Simulation summary

formula, system, functional, remark, result
α-cristobalite SiO2(101) with 4.9 single silanols per nm², "C atom (in C2H7O3Si; bonded to 3 H and Si; one of 2 alike) of the adsorbed product of the step O-SiHMe2* + O3 → O-SiMe2(OOOH)* (earlier: SiH2Me2 binds at O-H and loses H as H2), coverage 0.61 per nm²", PBEsol ΔSCF on r2SCAN+rVV10 geometries, "its lab check passed, but had no case like this; the product may have lower forms", "core-level C 1s binding energy (from the vacuum level of the adsorbate-free surface, calibrated to one measured line) 289.74 eV"
(111) surface of iridium with 25% of its fcc hollows occupied by oxygen in a 2×2 superstructure, "C atom (in C7H9Ru; bonded to 3 H and C) of the adsorbed product of the step Ru(EtCp)2 → Ru(EtCp)* + EtCp*, coverage 0.98 per nm²", r2SCAN ΔSCF on r2SCAN+rVV10 geometries, "its lab check passed, but had no case like this; the product may have lower forms", "core-level C 1s binding energy (from the Fermi level, calibrated to one measured line) 284.68 eV"
uncovered (111) face of palladium, "C atom (in CO; bonded to O, and to 3 Pd of the surface) of reacted Mo(CO)6 (split into C5MoO5 (on Pd) and CO (on Pd)), coverage 0.95 per nm²", PBEsol ΔSCF on r2SCAN+rVV10 geometries, "its lab check passed, but had no case like this; other products may be lower", "core-level C 1s binding energy (from the Fermi level, calibrated to one measured line) 285.75 eV"
surface-hydroxylated m-HfO2(-111) (2.3 OH_t and 2.3 OH_br per nm²), "C atom (in C6H14O3V; bonded to 3 H and C; one of 4 alike) of the adsorbed product of the step O-H* + VO(OiPr)3 → O-VO(OiPr)2* + iPrOH, coverage 0.76 per nm²", HSE06 ΔSCF on r2SCAN+rVV10 geometries, "its lab check passed, but had no case like this; the product may have lower forms", "core-level C 1s binding energy (from the vacuum level of the adsorbate-free surface, calibrated to one measured line) 289.66 eV"
clean m-ZrO2(-111), "C atom (bonded to H and 2 C, and to Zr of the surface; one of 3 alike) of intact adsorbed MgCp2, coverage 0.75 per nm²", HSE06 ΔSCF on r2SCAN+rVV10 geometries, "its lab check passed, but had no case like this; partly dissociated, with a bond stretched by over 18%", "core-level C 1s binding energy (from the vacuum level of the adsorbate-free surface, calibrated to one measured line) 289.00 eV"
"hydroxylated α-Al2O3(0001), with 5.1 terminal OH and 5.1 bridging OH per nm²", "C atom (bonded to O and 2 C; one of 2 alike) of intact adsorbed acetylacetone (enol), coverage 0.73 per nm²", HSE06 ΔSCF on r2SCAN+rVV10 geometries, "a bond of the surface opens; less sure, as electrons probably drifted into a level that the hole pulls down", "core-level C 1s binding energy (from the vacuum level of the adsorbate-free surface, calibrated to one measured line) 293.94 eV"
"F/Si(100)-(2×1) (1 ML, one F per dimer atom)", "C atom (in C9H17N2Zr; bonded to 3 H and N; one of 4 alike) of reacted ZrCp(NMe2)3 (split into C9H17FN2Zr (with F from the slab, on F) and C2H6N (on Si)), coverage 0.85 per nm²", HSE06 ΔSCF on r2SCAN+rVV10 geometries, "its lab check passed, but had no case like this; other products may be lower", "core-level C 1s binding energy (from the vacuum level of the adsorbate-free surface, calibrated to one measured line) 291.20 eV"
hydroxylated w-ZnO(0001) with a bridging OH coverage of 5.6 nm⁻², "C atom (in C3H10NOSn; bonded to 3 H and Sn) of the adsorbed product of the step O-SnMe(NMe2)2* + H2O → O-SnMe(NMe2)(OH)* + HNMe2 (earlier: SnMe(NMe2)3 binds at O-H and loses NMe2 as HNMe2), coverage 0.92 per nm²", PBEsol ΔSCF on r2SCAN+rVV10 geometries, "its lab check passed, but had no case like this; the slab has an unscreened polarization field; the slab's own field lowers the top's lines by roughly 0.2 eV against the substrate's; the product may have lower forms", "core-level C 1s binding energy (from the vacuum level of the adsorbate-free surface, calibrated to one measured line) 287.83 eV"
bare TiN(100), "C atom (bonded to 3 H and Si) of intact adsorbed SiMeCl3, coverage 0.86 per nm²", PBEsol ΔSCF on r2SCAN+rVV10 geometries, "its lab check passed, but had no case like this; at best metastable, as a reacted form is lower", "core-level C 1s binding energy (from the Fermi level, calibrated to one measured line) 284.99 eV"
clean β-Si3N4(0001) surface, "C atom (in C2H5; bonded to 3 H and C; one of 3 alike) of reacted AlEt3 (split into Al (on N) and 3 × C2H5 (on Si)), coverage 0.67 per nm²", r2SCAN ΔSCF on r2SCAN+rVV10 geometries, "its lab check passed, but had no case like this; the surface is metastable, as it has a lower form; other products may be lower", "core-level C 1s binding energy (from the vacuum level of the adsorbate-free surface, calibrated to one measured line) 289.77 eV"
hydroxylated (0001) slab of hexagonal La2O3 (OH coverage: 10.0 nm⁻²), "C atom (bonded to 2 O and C, and to O of the surface) of intact adsorbed acetic acid, coverage 0.83 per nm²", r2SCAN ΔSCF on r2SCAN+rVV10 geometries, "its lab check passed, but had no case like this; one of several forms of this termination; the surface is metastable, as it has a lower form; at best metastable, as a reacted form is lower; a bond of the surface opens; a little less sure, as it converged slowly", "core-level C 1s binding energy (from the vacuum level of the adsorbate-free surface, calibrated to one measured line) 292.58 eV"
"bare NiSi(010), in the setting Pnma, whose b is the shortest axis", "C atom (bonded to H, 2 C and Ru, and to Ni of the surface) of intact adsorbed RuCp2, coverage 0.89 per nm²", r2SCAN ΔSCF on r2SCAN+rVV10 geometries, "its lab check passed, but had no case like this; the thin slab distorts; the surface is metastable, as it has a lower form; partly dissociated, with a bond stretched by over 18%", "core-level C 1s binding energy (from the Fermi level, calibrated to one measured line) 284.68 eV"